{"compound": "N–Ta pair (neutral atoms, isolated)", "system": "vs. Ecm, classical scattering on the repulsive part of V(r), lowest state found", "method": "scalar-relativistic ωB97M-V", "remark": "not checked against measurements", "σm at 100 eV [Å²]": 2.63, "σm at 300 eV [Å²]": 1.65, "σm at 1000 eV [Å²]": 0.849, "σm at 3000 eV [Å²]": 0.406}
{"compound": "amorphous phase of Al3O3N", "system": "reaction Al-O + H2O → Al-OH + H-O of one molecule with one Al-O bond, one bond picked for low TS energy, r = 1.85 Å, attacked Al coordination: 4 O + 1 N, leaving O coordination: 3 Al (132°, 139° to the bond)", "method": "rev-vdW-DF2 on r2SCAN+rVV10 geometries", "remark": "barely checked against measurements; a learned potential made the glass; other bonds change too; probably about 0.2 eV too low, to judge by coupled cluster on molecules; the search is unsure in glasses with a metal; includes the molecule's move from another atom, where it may react more easily; a higher saddle may lie on the way", "ETS − E(lowest state of the molecule beside the bond) [eV]": 0.19}
{"compound": "metallic rhodium", "space_group": "Fm-3m", "system": "Rh-site In impurity at the edge dislocation (b = 1/2⟨110⟩), Burgers vector b = 1/2⟨110⟩, ξ = ⟨112⟩, glide on (111), linear defect density of 1 per 9.3 Å", "method": "r2SCAN on PBEsol geometries", "remark": "this method missed its lab check in other metals", "dislocation binding energy Eb (Eb > 0 means attraction) [eV]": 0.69}
{"compound": "I⁻ + TaOI⁺ ion-pair channel of gas-phase TaOI2 under electron impact", "method": "PBE0-D3(BJ)//ωB97X-D3(BJ)", "remark": "not checked against measurements", "thermodynamic threshold energy at 0 K [eV]": 8.50}
{"compound": "Al(CH3CH(CH2)CH3)2Cp adsorbed on Al-terminated γ-TiAl(110)", "method": "RPBE//rev-vdW-DF2", "remark": "the same calculation in rev-vdW-DF2 missed its lab check; some starts fell apart, so it may be short-lived", "ΔEf (reference: Al(CH3CH(CH2)CH3)2Cp gas) [eV]": 0.84, "formation energy w.r.t. Al(s) + CH4(g) + H2(g) [eV]": 13.70}
{"compound": "gas-phase reaction Si(NMe2)3(OiPr) → SiH(NMe2)3 + Me2CO", "method": "CCSD(T)//PBE0-D3(BJ)", "remark": "not checked against measurements", "ΔH_rxn at 298 K [kJ mol⁻¹]": 174.7}
{"compound": "rutile SnO2", "space_group": "P42/mnm", "system": "interstitial Ru, in the growth that favours it most, with chemical potentials relative to the elements of 0 eV for Ru", "method": "r2SCAN with HSE06 band edges", "remark": "a lower state may be missing; an unsure finite-size correction; not checked against measurements", "defect formation energy at the valence band maximum (q = +4) [eV]": -3.74, "defect formation energy at the valence band maximum (q = +3) [eV]": -2.82, "midgap formation energy [eV]": 1.45}
{"compound": "splitting of SiH3SiH2* into co-products SiH3* and SiH2* on the (111) face of nickel", "method": "r2SCAN+rVV10//rev-vdW-DF2", "remark": "not checked against measurements", "reaction energy relative to isolated adsorbed species, without coadsorbate interactions [eV]": -1.36}